DFT results

Q: What does DFT (r2SCAN) give for a neutral P vacancy (site 5 of 6) in GaB2P3 (P3m1) (48-atom cell, from the pure elements)?
A: The E_form is 3.45 eV.

Q: What does DFT (LDA) give for neutral N at an interstitial site in Si1 Ti5 (R32) (24-atom supercell)?
A: The D(E) averaged from about 0.4 eV below to about 0.4 eV above EF is 1.032 states/eV per atom.

Q: What does HSE12 give for Cr1 Ge2(001) surface (Pnma) (8.2 Å slab) (remark: doubtful: it includes the strain energy of another functional's geometry)?
A: The surface energy is 0.44 J/m2.

Q: What does DD-PBE0 give for the neutral Zn vacancy in Cd1 S3 Zn2 (Imm2) (30-atom supercell) (remark: doubtful)?
A: The net spin magnetic moment per cell is 0.500 μB and the maximum local spin moment is 0.290 μB.

Q: What does DFT (r2SCAN) give for the neutral Al vacancy (site 1 of 2) in Al1 As3 Ga2 (R3) (48-atom supercell)?
A: The calculated largest gap near EF is 0.992 eV and the calculated HOMO-LUMO gap is 0.000 eV.

Q: What does DFT (r2SCAN) give for Au at the Pd position (site 1 of 4) in Co1 Fe2 Pd9 (P4/mmm) (1 in every 36 substituted)?
A: The lattice constant a is 3.856 Å, the c is 11.62 Å, the ⟨d⟩ from the doped site to its 12 NNs is 2.761 Å and the relative change in volume per atom is 0.397 %.

Task: estimate the DFT-PBEsol result for Ag1 Cr1 S4 Ti1 (P2) (remark: doubtful: the moment doesn't fit the electron count, so bands are partly filled on this k-mesh).
Answer: maximum local spin moment 2.551 μB

Task: estimate the hybrid DFT (HSE06) result for Si substituting for Bi in RbLi2BiCl6 (R-3) (1 in 4).
Answer: calculated largest gap near EF 2.438 eV, calculated HOMO-LUMO gap 1.169 eV, net spin magnetic moment per cell 1 μB and maximum local spin moment 0.355 μB

Q: What does hybrid DFT (HSE06) give for Nb at the U position in Ba2 Co1 O6 U1 (Fm-3m) (1 in every 4 substituted) (remark: doubtful)?
A: The D(E) averaged from about 0.4 eV below to about 0.4 eV above EF is 0.170 states/eV per atom and the near-EF spin polarization is -99.85 %.

Task: estimate the DFT-PBEsol result for Au1 Ba2 Se1 (Pmmn).
Answer: mean atomic volume 35.1 Å3/atom

Task: estimate the vdW-DF2 result for a thin film exposing the (110) face of Cd2 Se3 Zn1 (t_film ≈ 8 Å, surface ∥ parent {21-30}_hex).
Answer: ionization energy 6.06 eV

Q: What does SOGGA give for Bi1 La2 S1 (R-3m)?
A: The D(E) averaged from about 0.2 eV below to about 0.2 eV above EF is 0.505 states/eV per atom and the ⟨vF⟩ is 4.500 10⁵ m/s.